Compound	System	Method	Remark	Result
dissociation of adsorbed Mo(CH2CHCHCH2)3 into adsorbed Mo(CH2CHCHCH2)2(CH2CHCHCH) and H on O-precovered Mo(110) (11.4 O atoms per nm²)	1.75 nm² surface supercell	harmonic transition-state theory on RPBE//rev-vdW-DF2	the layer has a lower arrangement that the search missed; a lower path may have been missed; may be too fast, as any rise to the separated fragments isn't counted	200 °C forward rate constant, log10(k/s⁻¹) 5.3; 300 °C forward rate constant, log10(k/s⁻¹) 6.7; 400 °C forward rate constant, log10(k/s⁻¹) 7.7
reaction Rh(Me-amd)(CO)2* → Rh(CO)2* + Me-amd* on Rh(111) precovered with 10.2 H per nm²	1.57 nm² cell, Me-amd: N,N'-dimethylacetamidinate	harmonic transition-state theory on rev-vdW-DF2	this method missed its lab check on clean surfaces' barriers; a ligand is bound by another atom than usual; the barrier may be far too high, as the path may not begin at the reactant's lowest pose; DFT didn't follow the whole path; may be too fast, as any rise to the separated fragments isn't counted	200 °C forward rate constant, log10(k/s⁻¹) 8.9; 300 °C forward rate constant, log10(k/s⁻¹) 9.5; 400 °C forward rate constant, log10(k/s⁻¹) 10.0
reaction of adsorbed cyclo[CCCHCH(O)CHCH] with adsorbed O to adsorbed cyclo[CCCHCCH(O)CH] and OH on Ir(100)	-	harmonic transition-state theory on r2SCAN+rVV10//rev-vdW-DF2	the same calculation in rev-vdW-DF2 missed its lab check on barriers	common logarithm of the rate constant of the forward reaction in s⁻¹ per site, at 200 °C and unit coverages -1.2; common logarithm of the rate constant of the forward reaction in s⁻¹ per site, at 300 °C and unit coverages 1.3; common logarithm of the rate constant of the forward reaction in s⁻¹ per site, at 400 °C and unit coverages 3.0; log10 of the backward rate constant in site⁻¹ s⁻¹ at 300 °C and unit coverages 8.8
CH3OH(ads) → CH3(ads) + OH(ads) on Ru(0001) at a 1,3-cyclohexadiene precoverage of 1.9 nm⁻²	1.59 nm² cell, chd: 1,3-cyclohexadiene	harmonic transition-state theory on r2SCAN+rVV10//rev-vdW-DF2	the same calculation in rev-vdW-DF2 missed its lab check on clean surfaces' barriers; a structure isn't fully relaxed	200 °C forward rate constant, log10(k/s⁻¹) 0.6; 300 °C forward rate constant, log10(k/s⁻¹) 3.1; 400 °C forward rate constant, log10(k/s⁻¹) 4.8; log10 of the backward rate constant in site⁻¹ s⁻¹ at 300 °C and unit coverages -7.0; log10 of the probability of reaction per impinging gas molecule at 300 °C, provided the layer does not block it -7.2